Calculated properties

GeSiO4 [P2]; DFT-r2SCAN; static k value 5